Formula; Space group; Theory; Average of the 2 shortest interatomic distances from the Ba site [Å]
BaMg3SnN4; Cm; r²SCAN; 2.853
BaRu₂S₄O₂; C2, no. 5; PBEsol; 2.612